Computed values

Within r2SCAN+rVV10, C14H14BrN (P-1) is found to have an energy above the convex hull of 226 meV per atom, a cohesive energy of 4.90 eV per atom and a calculated density of 1.63 g cm⁻³.